First-principles data

Crystal & Space group & Theory & Result & measured \\
\hline
tin monoarsenide & Pm$\bar{3}$m & r2SCAN+rVV10 & density 7.22 g/cm³; energy above competing phases 360 meV/atom; cohesive energy 3.00 eV/atom; states at Fermi level 0.53 per eV per atom & - \\
2H-SnS2 & P-3m1 & r²SCAN & density 4.14 g/cm³; cohesive energy 3.55 eV/atom & density = 4.5 g/cm³ (berndtite, synthetic), cohesive energy = 3.49 eV per atom (heats of formation) \\
PbCdBa & P6$_3$/mmc & r2SCAN+rVV10 & density 7.29 g/cm³; energy above competing phases 30 meV/atom; cohesive energy 2.81 eV/atom; states at Fermi level 0.07 per eV per atom & - \\
HfBaCl$_6$ & P$\bar{3}$1c & r2SCAN+rVV10 & density 3.57 g/cm³; energy above competing phases 59 meV/atom; cohesive energy 4.55 eV/atom & - \\